fcc Cu(111) under a thin melt-quenched Si3N4 layer, layer of 47 atoms per nm², mean of 2 samples, 89 Å² surface cell by DFT (r2SCAN) (remark: a learned potential made the layer) => avg. Cu-N bond length, deposit–substrate 2.06 Å, avg. Cu-Si bond length, deposit–substrate 2.56 Å